r²SCAN+rVV10 predicts that a 2-atom Nb cluster on monolayer MoSe2 (lowest flat-lying form) has a shortest Nb-Nb distance within the cluster of 2.31 Å, a shortest distance to a surface Se atom of 2.44 Å, a net Bader charge on the cluster of 1.33 e, a net Hirshfeld spin moment on the cluster of 1.2 μB and an adhesion energy against the free cluster frozen in this shape (positive if bound) of 2.70 eV. r²SCAN+rVV10 predicts that Nb2 cluster adsorbed on clean InP(110) (lowest-energy isomer located, incl. any surface reaction) (remark: an atom lies within the surface; the lowest form lies wholly beneath the top layer; it reacts with the surface, and a lower structure may well be missing) has a shortest Nb-Nb distance within the cluster of 3.00 Å, a shortest distance to a surface P atom of 2.40 Å, a net Bader charge on the cluster of 2.35 e, a net Hirshfeld spin moment on the cluster of 0.0 μB and an adhesion energy against the free cluster frozen in this shape (positive if bound) of 10.32 eV. r²SCAN+rVV10 gives a 5-atom Nb cluster on Ag(111) (lowest heaped or upright form) a shortest Nb-Nb distance within the cluster of 2.51 Å, a shortest distance to a surface Ag atom of 2.84 Å, a net Bader charge on the cluster of 1.41 e, a net Hirshfeld spin moment on the cluster of 0.1 μB and an adhesion energy against the free cluster frozen in this shape (positive if bound) of 7.40 eV. r²SCAN+rVV10 predicts that a 5-atom Nb cluster on monolayer 1T-PtSe2 (lowest heaped or upright form) (remark: the heaped form may be barely stable, or a saddle) has a shortest Nb-Nb distance within the cluster of 2.44 Å, a shortest distance to a surface Se atom of 2.43 Å, a net Bader charge on the cluster of 2.62 e, a net Hirshfeld spin moment on the cluster of 0.0 μB and an adhesion energy against the free cluster frozen in this shape (positive if bound) of 8.10 eV. r²SCAN+rVV10 gives a 3-atom Nb cluster on bare GaAs(110) (lowest heaped or upright form) (remark: the heaped form may be barely stable, or a saddle) a shortest Nb-Nb distance within the cluster of 2.41 Å, a shortest distance to a surface As atom of 2.55 Å, a net Bader charge on the cluster of 1.75 e, a net Hirshfeld spin moment on the cluster of 0.9 μB and an adhesion energy against the free cluster frozen in this shape (positive if bound) of 7.09 eV. r²SCAN+rVV10 gives a 4-atom Nb cluster on the β-Si<sub>3</sub>N<sub>4</sub>(10-10) surface terminated by 4.5 NH<sub>2</sub> and 4.5 NH per nm² (most stable isomer not lying flat on the surface) a shortest Nb-Nb distance within the cluster of 2.52 Å, a shortest distance to a surface H atom of 2.14 Å, a net Bader charge on the cluster of 0.45 e, a net Hirshfeld spin moment on the cluster of 0.1 μB and an adhesion energy against the free cluster frozen in this shape (positive if bound) of 3.34 eV.